Computed values

At the MACE-MPA-0 (machine-learned potential) level, Cu2SnGeO6 (R3) (remark: without LO-TO splitting) shows a highest optical phonon frequency at Γ of 588 cm^-1.

At the PBEsol level, LiS (#194) (remark: without LO-TO splitting) shows a highest optical phonon frequency at Γ of 454 cm^-1.

According to PET-OMat-S (machine-learned potential), Fe2Ni3Pd2Pt (#25) (remark: without LO-TO splitting) has a highest optical phonon frequency at Γ of 250 cm^-1.

According to SevenNet-0 (machine-learned potential), CGe3Pb2Si2 (#6) (remark: without LO-TO splitting) has a highest optical phonon frequency at Γ of 665 cm^-1.